Simulation summary

- Cs2Pd3Se4 (Fmmm, orthorhombic): HSE06 calculated direct gap Eg^dir 2.08 eV, calculated band gap including spin-orbit coupling 1.80 eV
- K2CaMgH6 (Fm-3m, cubic): r2SCAN calculated direct gap Eg^dir 3.80 eV